| formula | system | functional | remark | segregation energy from the film's middle (negative if favorable) [eV per La] |
|---|---|---|---|---|
| a free-standing (010) film of 6 cation layers cut from polar orthorhombic (Pca21) Hf0.5Zr0.5O2 | polar axis c, Hf and Zr in alternate planes, 2×1 cell, bare, doped with 1 La for Hf and 1 interstitial H per 53 Å² cell, dopants in the outermost cation layer | LDA on r2SCAN+rVV10 geometries | the same calculation in r2SCAN+rVV10 missed its lab check; the doped film is only metastable with the dopants in the middle; includes a lasting rearrangement of the host with the dopants in the middle | -1.513 |
| unsupported 6-cation-layer ZrO₂ (1̄11) slab cleaved from the monoclinic P21/c phase | with 2 H2O taken up on each face, doped with 1 La for Zr and 1 interstitial H per 44 Å² cell, dopants in the second cation layer | r2SCAN on r2SCAN+rVV10 geometries | the same calculation in r2SCAN+rVV10 missed its lab check | -0.116 |
| substrate-free cubic CeO₂ film (Fm-3m fluorite phase, (111) orientation, 6 cation layers) | 1×2, no adsorbates, 2 La_Ce + 1 V_O / 102 Å², dopants in the outermost cation layer | one-shot HSE06 on r2SCAN+rVV10 orbitals and geometries | the same calculation in r2SCAN+rVV10 missed its lab check | -0.668 |
| vacuum-separated HfO₂ (001) slab containing 6 cation planes and constructed from the antipolar orthorhombic structure (space group Pbca) | Miller indices based on a 10.0 × 5.2 × 5.0 Å unit cell, unpassivated, 2 La_Hf + 1 V_O per 52 Å² cell, La in the surface cation layer | PBEsol on r2SCAN+rVV10 geometries | the same calculation in r2SCAN+rVV10 missed its lab check | -1.107 |